Task: estimate the HSE06 on r2SCAN geometries result for a Zn atom (bonded to 4 O; 3.38 Å from the defect) at an O vacancy holding one H (charge -1; as H on metal; the missing O was bonded to 2 In and 2 Ga; nearest metals Ga at 2.1 Å, In at 2.4 Å, Ga at 2.4 Å, In at 2.8 Å and In at 3.2 Å) in amorphous InGaZnO4 (cooled at 270 K/ps) (remark: such values missed their lab check; a learned potential made the glass; it may ionize in a larger cell; metals trap two of the electrons, and in HSE06 such forms are almost never as stable as charge +1; includes a lasting rearrangement of the glass).
Answer: ⁶⁷Zn quadrupole coupling constant (C_Q) 16.7 MHz